Computed values

near-interfacial Ti atom occupying one Si site in a stack of SiO<sub>2</sub> on the polar planes of 4H-SiC, within the 4H-SiC layer, 1.3 Å from its C-polar (000-1) face adjoining SiO<sub>2</sub> at interface 2, site bonded to 4 C; HISS (remark: one site in one model); (+1/0) charge transition level above the VBM of 4H-SiC 0.32 eV
carbon dangling bond (three silicon neighbors) with added fluorine near the interface between Al<sub>2</sub>O<sub>3</sub> and the (0001) face of 4H-SiC, d = 1.0 Å into 4H-SiC, interface 2: Al<sub>2</sub>O<sub>3</sub>/C-face 4H-SiC(000-1); HSE06 (remark: one site in one model; a lower structure may be missing; the passivant doesn't stay bonded at the defect; the defect moves or rebonds away from this site; its depth differs with its charge; this method missed its lab check); (0/-1) charge transition level above the VBM of 4H-SiC 0.95 eV